DFT results

Compound & Symmetry & System & Method & Remark & Result \\
\hline
Al₂O₃(01-12) [R-3c]/SrCN₂(11-20) [R-3m] stack, lattice match 2 & - & - & r2SCAN+rVV10 & - & work of separation (WoS) 1.12 J m-2; closest atomic contact across the interface 1.96 angstrom; interface dipole 2.12 eV \\
V₃Si(110) [Pm-3n]/SrTiO₃(110) [Pm-3m] stack & - & - & r2SCAN+rVV10 & - & closest atomic contact across the interface 1.85 angstrom; interface dipole -0.0878 eV \\
Tl₂Sc₆O & Fm-3m & - & r2SCAN & - & bulk modulus 84 GPa \\
GaP(111)B [F-43m]/Ho₂O₂Se(0001) [P-3m1] stack, lattice match 2 & - & - & r2SCAN+rVV10 & - & work of separation (WoS) 1.07 J m-2; closest atomic contact across the interface 1.83 angstrom; interface dipole 0.295 eV \\
Mo(110) deposited on TiN(110) (rock salt type) & - & - & r2SCAN+rVV10 & - & interfacial cleavage energy 3.85 J m-2; work of adhesion W_ad (at most 2γ_metal) 3.85 J m-2; Young contact angle θ_Y 81.7 °; interface spacing 1.96 angstrom \\
K on top of BP(110) & - & - & r2SCAN with HSE06 band edges & this method failed a lab check: a barrier's change between two contacts on one III–V crystal; this method failed a lab check: a barrier's change between two nitrides or other such compounds on Si or Ge & n-type barrier height 1.14 eV; p-type barrier height 0.805 eV \\
Sc2Ti5B8C3 & P3m1 & partner: Cu(001) & r2SCAN+rVV10 & - & r2SCAN+rVV10 work of adhesion W_ad with Cu(001) 4.63 J m-2 \\
SrS(100) [Fm-3m]/Ba₃P₄(110) [Fdd2] heterojunction & - & - & r2SCAN+rVV10 with HSE06 band edges & - & valence band step from the substrate to the film -1.59 eV; conduction band step from the substrate to the film 0.755 eV \\